Task: estimate the r2SCAN meta-GGA result for rhombohedral BiCd2O6Pa in R3, rhombohedral.
Answer: electron effective mass for density of states calculations 7.5 m₀, effective conduction band density of states (300 K) 5.1e+20 cm⁻³, energy difference between the first and second conduction bands 0.18 eV, effective mass (holes) 1.9 m₀, DOS effective mass m*_DOS (holes) 4.5 m₀ and VB effective density of states at 300 K 2.4e+20 cm⁻³

Task: estimate the r2SCAN meta-GGA result for monoclinic AuO4Te in P21/c, monoclinic.
Answer: principal EFG component Vzz at the Te site -12.0 ×10²¹ V/m² and asymmetry parameter of the electric field gradient at Te 0.30